| formula | symmetry | case | functional | remark | work function [eV] |
|---|---|---|---|---|---|
| Pd₂Au₃CuSn₆ (1 1 0) | C2/m | 4.1 Å thin film | hybrid DFT (HSE06) | - | 4.2 |
| Ca₂Pd₂Bi (1 0 0) | P4/mbm | 11.6 Å thin film | r²SCAN+rVV10+SOC | - | 2.9 |
| Ir₄Pt₅ (1 0 0) | I4/mmm | 4.1 Å thin film | hybrid DFT (HSE06) | - | 5.2 |
| VW₂ (0 0 1) | I4/mmm | 18.5 Å thin film | DFT-PBEsol | - | 4.3 |
| NaMn₃O₆ (0 1 0) | C2/m | 12.6 Å thin film | DFT-PBEsol | - | 4.6 |
| ThCrS3 | Pnma | (001) surface, 5.8 Å film | DFT-PBEsol | not the ground state | 4.6 |
| Ag2AsSe3 | Imm2 | (010) surface, 12.0 Å film | DFT (r2SCAN) | doubtful | 5.4 |
| LaTi₂Ga₄ (1 0 1) | I4/mmm | 12.7 Å thin film | DFT-PBEsol | - | 4.4 |